## VNiSi (Pnma, no. 62)
DFT-r2SCAN results
energy of formation: -0.6 eV/atom

## CdGa₄As₄S (Cm, no. 8)
r2SCAN+rVV10 results
bulk modulus: 72 GPa